Computed values

compound, symmetry, method, softest optical mode frequency at q = 0 (negative if unstable) [cm⁻¹]
orthorhombic NbTiSi4, Amm2, PET-OMat-S (machine-learned potential), 147.9